{"compound": "Ir₂Ni", "space_group": "Immm", "method": "PET-OMAD-S (machine-learned potential)", "volume [Å³/atom]": 12.9}
{"compound": "half-Heusler YPdSb", "system": "biaxially strained by -1.2% in the (001) plane", "method": "optB86b-vdW", "energy relative to the unstrained cell [meV/atom]": 3.454, "mean in-plane stress, positive in tension [GPa]": -1.970}
{"compound": "ZnCAs2", "space_group": "R-3m", "method": "PBEsol", "formation energy [eV/atom]": 0.87}
{"compound": "CdHg2Te3", "space_group": "P3m1", "method": "r2SCAN", "formation energy [eV/atom]": -0.32}
{"compound": "Be₂HgSSe₂", "space_group": "Cmc2₁", "method": "PBE0", "elastic Debye temperature [K]": 325.0}
{"compound": "GaScGe₂O₇", "space_group": "C2", "method": "TASK", "remark": "doubtful", "hole mass (harmonic mean over directions) [m_e]": 1.699}
{"compound": "MgZn₃S₂Se₂", "space_group": "Cmm2", "method": "r2SCAN", "volume [Å³/atom]": 21.9}
{"compound": "TaNb3AsBi3", "space_group": "Pmm2", "system": "+1.2% uniaxial strain along [010]", "method": "r2SCAN", "volume [Å³/atom]": 21.7}
{"compound": "SnTe", "space_group": "R-3m", "system": "-0.75% biaxial strain in the (0001) plane", "method": "rVV10", "remark": "without LO-TO splitting", "highest zone-center phonon [cm-1]": 156}
{"compound": "AlMo₄", "space_group": "I4/m", "method": "EAM (force field)", "shear modulus (Hill average) [GPa]": 86.50, "Young's modulus (Hill average) [GPa]": 223.7, "elastic constant C11 [GPa]": 292.2, "elastic constant C12 [GPa]": 125.1, "elastic constant C13 [GPa]": 117.8, "elastic constant C33 [GPa]": 314.4}
{"compound": "CaRuO₄", "space_group": "I4₁/a", "system": "biaxially strained by +1% in the (001) plane", "method": "r2SCAN", "volume [Å³/atom]": 13.0}
{"compound": "Ba₃In₂O₆", "space_group": "I4/mmm", "system": "under uniaxial strain of +2% in the [110] direction", "method": "r2SCAN", "remark": "without LO-TO splitting", "highest zone-center phonon [cm-1]": 572}
{"compound": "K₂CdSnBr₆", "space_group": "R3", "method": "vdW-DF3-opt1", "volume [Å³/atom]": 33.1}
{"compound": "TiMoPd", "space_group": "P4/nmm", "method": "PET-OMAD-S (machine-learned potential)", "formation energy [eV/atom]": -0.43}
{"compound": "MgV2S6", "space_group": "C2/m", "method": "LDA", "computed smallest direct gap [eV]": 0.760}
{"compound": "Ta₃VSn₄", "space_group": "Amm2", "method": "PBEsol", "volume [Å³/atom]": 21.3}
{"compound": "dicobalt nitride", "space_group": "Pnnm", "method": "PET-OMat-S (machine-learned potential)", "remark": "without LO-TO splitting", "highest zone-center phonon [cm-1]": 630}
{"compound": "Be3Cu5S6Se2", "space_group": "P3m1", "method": "PBEsol", "bulk modulus [GPa]": 91}
{"compound": "InBNAs", "space_group": "R3m", "method": "r2SCAN", "formation energy [eV/atom]": 0.17}
{"compound": "CaLi", "space_group": "Pm3̄m", "method": "HSE06", "density of states within about 0.2 eV of the Fermi level [states/eV per atom]": 0.666, "mean Fermi velocity [10⁵ m/s]": 7.554}
{"compound": "Zr₂AgCu", "space_group": "P4mm", "method": "EAM (force field)", "volume [Å³/atom]": 18.6}
{"compound": "D03 Ta3W", "space_group": "Fm-3m", "method": "LDA", "computed band gap [eV]": 0.00}
{"compound": "Hf2V3Pt", "space_group": "R-3m", "system": "-1.5% uniaxial strain along [0001]", "method": "OFR2", "density of states within about 0.2 eV of the Fermi level [states/eV per atom]": 0.826, "energy relative to the unstrained cell [meV/atom]": 3.019, "uniaxial stress, positive in tension [GPa]": -3.630}
{"compound": "NiCu₄", "space_group": "I4/m", "system": "biaxially strained by +2.4% in the (001) plane", "method": "optPBE-vdW", "volume [Å³/atom]": 12.0}